Calculated properties

Task: estimate the optB88-vdW result for Ag1 Al1 Cs1 F6 (space group C2).
Answer: average DOS within approximately ±0.2 eV of the Fermi level 0.743 states/eV per atom